DFT results

SCAN+rVV10 gives NiIr5 (#65) ((001) plane strained biaxially by -1%) an electronic density of states near the Fermi level (within about 0.2 eV) of 1.217 states/eV per atom. BEEF-vdW gives Gd2BiO2 (I4/mmm) (+1.5% shear strain between [100] and [001]) an electronic density of states near the Fermi level (within about 0.2 eV) of 0.145 states/eV per atom, a spin polarisation of the electronic states near the Fermi level of -13.75 % and a maximum spin magnetic moment on a single atom of 6.743 Bohr magnetons. DFT-r2SCAN gives SnS (Pm-3m) an electronic density of states near the Fermi level (within about 0.2 eV) of 0.468 states/eV per atom and an average band velocity magnitude at EF of 5.813 10⁵ m/s. DFT (LDA) gives Fe2PtGa3 (#123) an electronic density of states near the Fermi level (within about 0.2 eV) of 0.823 states/eV per atom and a maximum spin magnetic moment on a single atom of 0.000 Bohr magnetons. rVV10 predicts that Ni5GaSe2 (#139) has an electronic density of states near the Fermi level (within about 0.2 eV) of 0.584 states/eV per atom. DFT-r2SCAN predicts that Co5Ni (#65) has an electronic density of states near the Fermi level (within about 0.2 eV) of 0.836 states/eV per atom, a spin polarisation of the electronic states near the Fermi level of -68.72 % and a maximum spin magnetic moment on a single atom of 1.976 Bohr magnetons. DFT (LDA) gives YbRuIn2 (#63) an electronic density of states near the Fermi level (within about 0.2 eV) of 0.455 states/eV per atom. DFT-r2SCAN predicts that Li3LaAg4 (R-3m) has an electronic density of states near the Fermi level (within about 0.2 eV) of 0.418 states/eV per atom.